Crystal; Space group; Case; Theory; Remark; Result
SiH2Cl2 adsorbed on the Si-terminated NbSi2(10-12) surface pre-covered by 16.9 Nb nm⁻²; -; slab cell with a surface area of 1.53 nm²; RPBE//rev-vdW-DF2; "the same calculation in rev-vdW-DF2 missed its lab check on clean surfaces; the surface itself rearranges; an adsorbed state may be short-lived; it may split as it lands; the layer has a lower arrangement that the search missed; the layer is metastable"; adsorption energy (negative values indicate binding) -2.37 eV
Ta2AlC; #194; interstitial iron atom; r²SCAN; -; "local magnetic moment on Fe 1.93 μB; relaxation volume ΔV_rel 9.1 Å3; shortest Fe-Al interatomic distance 2.24 Å; shortest Fe-Ta interatomic distance 2.60 Å"
reduced-density amorphous InGaZnO4 (ρ = 5.24 g cm⁻³); -; O atom (neighbours Zn at 1.95 Å (which has 4 O), Zn at 1.98 Å (4 O), In at 2.09 Å (5 O), In at 2.24 Å (6 O)), quenched, defect-free, sample ID 6, 1 eV broadening applied, energy calibrant: measured ZnO peak; LAK with a full core hole on r2SCAN geometries; "such values missed their lab check; a learned potential made the glass"; "O K-edge absorption onset at a cross section of 0.25 Mb 531.85 eV; center of mass of the O K-edge XAS spectrum between 528 and 548 eV 538.50 eV; O K-edge XAS peak position (1st of 2 peaks) 534.7 eV; O K-edge photoabsorption peak location (no. 2 of 2) 538.2 eV"
fluorinated (-111) facet of m-HfO2 carrying 18.3 F per square nanometre; -; ligand transfer F* + In(CH3)3 → CH3* + InF(CH3)2, which hands CH3 to a top Hf atom (originally bonded to 5 F and 3 O), 1.31 nm² slab cell; rev-vdW-DF2//r2SCAN+rVV10; "not checked against measurements; the starting site has a lower form; the surface is metastable, as it has a lower form"; "energy of adsorption before the reaction step (negative if bound) -0.45 eV; overall reaction energy, separated reactants to separated products 0.99 eV; reaction energy to the adsorbed products, referenced to the separated reactants, excluding desorption -0.93 eV; product desorption energy 1.91 eV"
MgO; -; oxygen-site vacancy, μ_tot(q = +1) = 1 μB, μ_tot(q = 0) = 0 μB; HSE06; -; "mass-weighted lattice relaxation ΔQ between the +1 and 0 charge states 1.32 amu^½ Å; maximum atomic displacement between charge states +1 and 0 0.09 Å"
clean (110) surface of molybdenum; -; Si atom (bonded to 2 H, and to 4 Mo of the surface) of intact adsorbed SiH2, θ = 0.89 nm⁻²; PBEsol ΔSCF on r2SCAN+rVV10 geometries; "its lab check passed, but had no case like this; at best metastable, as a reacted form is lower"; Si 2p3/2 core-level binding energy relative to EF (calibrated against one experimental peak) 99.28 eV
extra Co atom in organosilicate glass (SiCOH) with CH2 as a quarter of its bridges; -; q = +2, midgap Fermi level, mean over the most stable site in each supercell; r²SCAN; "not checked against measurements; the glass is a bond-switching model"; "solution energy with respect to elemental bulk Co 5.10 eV; solution energy with a gas-phase Co atom as reference 0.47 eV"
hydroxylated h-La2O3(0001) with 10.0 OH nm⁻²; -; "surface O atom (bonded to H and 2 La; accepting an H bond from O; 0.2 Å above the adsorbate-free surface's top heavy atom) beside intact adsorbed HCOOH, θ = 0.83 nm⁻²"; r2SCAN on r2SCAN+rVV10 geometries; "one of several forms of this termination; the surface is metastable, as it has a lower form; at best metastable, as a reacted form is lower; a bond of the surface opens; a little less sure, as it converged slowly"; Bader charge on O in the core-hole state, including the charge of the hole -0.81 e
GaN(10-10) whose top Ga and N atoms carry one NH2 and one H respectively, after adsorbing 8.1 HF per nm²; -; removal of one surface atom as NH3(g), 0.99 nm² slab cell; HSE06//r2SCAN+rVV10; "not checked against measurements; an upper bound"; lowest-energy removal cost among the sites examined, any ligands taken off the surface 0.41 eV
Si2N2O; #36; nitrogen-site vacancy, charge +3, atom: Si with 2 O at 1.59 to 1.93 Å, 2 N at 1.68 to 1.70 Å and 1 Si at 2.45 Å, 2.7 Å from the defect; r²SCAN; "metastable, as the same atoms form a lower defect; a lower, rearranged state exists"; "Si Bader charge q (ground state) 3.10 e; defect-induced change in the Bader charge on silicon -0.03 e"
interstitial H near the interfaces of the HfO2/SiO2 stack on Si(110); -; 0.1 Å into the Si from interface 1, the upper (110) face of Si against SiO2, bonded to 1 O at charge +1, bonded to 1 Si at charge -1; HSE06; "one site in one model; its rebonding leaves an atom further out short of a bond; this method missed its lab check"; isotropic hyperfine coupling constant A_iso of the 29Si nucleus with the most spin density, charge state 0 -240.1 MHz
gaseous Si(NHtBu)2; -; name: bis(tert-butylamido)silicon; binary-encounter-Bethe (BEB) theory on Hartree-Fock orbitals with an ωB97M-V threshold; this method missed its lab check; maximum total EI cross section 28.7 Å²
GaAl3P4; #215; scandium-for-gallium substitution, alloy with an ordered atomic arrangement; HSE06; -; only stable charge state q 0.00 e
TiN; #225; shear plane (111), shear direction [1-10], remaining stresses zero; PBEsol; -; "true shear stress τ at γ = 1.4% 3.18 GPa; true shear stress τ at γ = 3.5% 7.81 GPa; true shear stress τ at γ = 7% 15.0 GPa; true shear stress τ at γ = 10.5% 21.6 GPa; true shear stress τ at γ = 14% 27.3 GPa; true shear stress τ at γ = 17.5% 31.8 GPa"
Cl:Si0.5Ge0.5(100)-(2×1) with both atoms of every dimer singly Cl-terminated; -; O atom (bonded to 2 Si of the surface) of adsorbed atomic O, θ = 0.82 nm⁻²; r2SCAN+rVV10; "one random arrangement of the alloy; a bond of the surface opens"; "closest O–Si contact distance to the surface 1.63 Å; longest O–Si bond length to the surface 1.65 Å; height above the topmost non-hydrogen atom of the adsorbate-free surface -2.2 Å"
HI* dissociation into H* and I* on Cl-covered Ir(111) (7.8 Cl atoms nm⁻²); -; slab cell with a surface area of 1.03 nm²; harmonic transition-state theory on RPBE//rev-vdW-DF2; "the layer rearranges into a higher form than its reference, and a lower one may exist; the search may have missed a lower arrangement of the layer; the reactant is unbound in this method, so this means little"; "decadic logarithm of the forward rate coefficient in s⁻¹ at 200 °C 10.6; decadic logarithm of the forward rate coefficient in s⁻¹ at 300 °C 11.0; decadic logarithm of the forward rate coefficient in s⁻¹ at 400 °C 11.3"
V_Si near the Al2O3/Si(001) interface; -; Si region, 4.6 Å from its upper (001) boundary with Al2O3 (interface no. 1), 4 Si in the site's first coordination shell; r²SCAN; "one site in one model; the defect moves or rebonds away from this site; a nearby site is lower; a lower state of another sort isn't counted; includes a wider rearrangement of the stack; not converged with the cell's size; the same calculation in HSE06 missed its lab check"; effective correlation energy U for defect charge q = -1 -0.33 eV
reaction CoCp2* → Co(cyclo[CCHCHCHCH])(Cp)* + H* on Co/Si-terminated CoSi(100) precovered with 5.1 CH3 per nm²; -; slab cell with a surface area of 1.56 nm²; harmonic transition-state theory on r2SCAN+rVV10//rev-vdW-DF2; "the same calculation in rev-vdW-DF2 missed its lab check on clean surfaces' barriers; the slab's lower magnetic state isn't used; may be too fast, as any rise to the separated fragments isn't counted"; "decadic logarithm of the forward rate coefficient in s⁻¹ at 200 °C 13.0; decadic logarithm of the forward rate coefficient in s⁻¹ at 300 °C 13.1; decadic logarithm of the forward rate coefficient in s⁻¹ at 400 °C 13.1"
unsupported monolayer h-BN; -; one impact of a neutral 25 eV Ne atom, perpendicular incidence, target point 0.1 Å from the highest B, line 0.10 Å from the top B atom and 1.38 Å from the top N atom, substrate at 0 K, depth zero at the host's highest atom and negative above it; r2SCAN molecular dynamics; one trajectory, not a mean; shortest projectile–atom distance in the 49.7 fs snapshot 3.13 Å
the gas-phase ion-pair formation e⁻ + Ga(NH2)(NHtBu)2 → Ga(NH2)(NHtBu)⁻ + NHtBu⁺ (rearranged) + e⁻; -; -; PBE0-D3(BJ)//ωB97X-D3(BJ); not checked against measurements; 0 K thermochemical threshold energy 6.89 eV
second intermediate in the aqueous cleavage of the Si-Si bond of SiF3-SiH3 (a cluster model of silicon) by water (helped by NH3); -; "3 further explicit waters, etchant at 1 mol/L, associative path; at this point: with the bond broken and a new group on the center"; B3LYP-D4/C-PCM; -; "d(Si–Si) for the bond to the leaving group 4.184 Å; length of the new Si-O bond 1.581 Å; angle subtended at the central atom by the added group and the leaving group 85 °"
reaction MoCl* → Mo* + Cl* on Si-terminated Mo3Si(110) precovered with 5.9 O per nm²; -; slab cell with a surface area of 1.35 nm²; harmonic transition-state theory on r2SCAN+rVV10//rev-vdW-DF2; "the same calculation in rev-vdW-DF2 missed its lab check on clean surfaces' barriers; the layer rearranges into a higher form than its reference, and a lower one may exist; the barrier may be too high, as the path starts above the reactants' lowest state"; lg(k_rev/s⁻¹) at 300 °C, site-normalised, unit coverages 10.0
orthorhombic Hf0.5Zr0.5O2 between W(001) electrodes with 6.0 more O per nm²; -; "Zr atom (bonded to 7 O at 2.06 to 2.28 Å; bonded to the added O; 2.7 Å into the orthorhombic Hf0.5Zr0.5O2 from the electrode's outer plane that the polarization points towards) at interstitial O (1.9 Å into the orthorhombic Hf0.5Zr0.5O2 from the electrode's outer plane that the polarization points towards) in a stack"; r2SCAN ΔSCF; "atoms' shifts narrowly missed their lab check; one small model of the interface; the stack has a lower, rebuilt form; includes a wider rearrangement of the stack; a final state screened by an electron from the metal, up to 1 eV under the poorly screened one; the oxide's binding energies are probably too high"; ΔBE (Zr 3d, Fermi-referenced solid minus vacuum-referenced ZrF4 gas) -9.34 eV
α-Al2O3 (0001) (hydroxylated, bridging OH: 15.3 nm⁻²); -; "O atom (bonded to C and Ti; accepting an H bond from O; one of 4 alike) of intact adsorbed Ti(OEt)4, θ = 0.73 nm⁻²"; PBEsol ΔSCF on r2SCAN+rVV10 geometries; its lab check passed, but had no case like this; "O 1s core ionization energy (relative to the vacuum level of the surface with no adsorbate, calibrated using one experimental peak) 535.99 eV; O 1s core-level shift with respect to the substrate line 1.65 eV"